Within DFT (PBEsol), BaSrPt2Al12 (I4/mmm) is found to have a density of states within about 0.4 eV of the Fermi level of 0.280 states/eV per atom and an energy of mixing from BaPtAl6 and SrPtAl6 in the P4/mmm structure of 0.619 meV/atom.
Mn3ZnC2 (P6_3/mmc) was studied in DFT-LDA, where its density of states within about 0.4 eV of the Fermi level equals 0.673 states/eV per atom, its spin polarisation near the Fermi level equals -5.66 % and its largest spin moment on one atom equals 1.881 μB.
Within r2SCAN+D3(BJ), the point defect Cd_{Ga} in AuGa2 (I4/mmm) (biaxial ε∥ = -1% on (001), doping level 1/16) is found to have a density of states within about 0.4 eV of the Fermi level of 0.297 states/eV per atom.
Ag11AuAlSn3 (P4/mmm) was studied in WC (remark: doubtful), where its density of states within about 0.4 eV of the Fermi level equals 0.280 states/eV per atom.